First-principles data

Calculations on the point defect Vac_As^× in Sc4SiAsS2 (#10) (32-atom host supercell, chemical potentials taken from the elemental phases) with TM (remark: doubtful: it includes the strain energy of another functional's geometry) yield an E_form of 3.39 eV. Calculations on a neutral V-on-Mo antisite in V2MoAu (P4/mmm) (32-atom cell, from the pure elements) with PET-OMAD-S (machine-learned potential) yield an E_form of 0.01 eV. With DFT-HSE06, we obtain for the (10-10) facet of AgBa2 (#164) (d_slab = 8.2 Å) (remark: doubtful: it includes the strain energy of another functional's geometry) a surface energy of 0.37 J/m^2. Calculations on AlV6Ge (#200) with DFT-PBEsol yield a density of states within about 0.4 eV of the Fermi energy of 1.372 states/eV per atom, a spin polarization around the Fermi energy of -3.82 % and a maximum local spin moment of 0.100 μB.